DFT results

## NaLiIn2Te4 (I422)
r²SCAN results
remark: doubtful: it includes the strain energy of another functional's geometry
enthalpy of mixing ΔH_mix from the I4/mcm end members NaInTe2 and LiInTe2: 1.317 meV atom⁻¹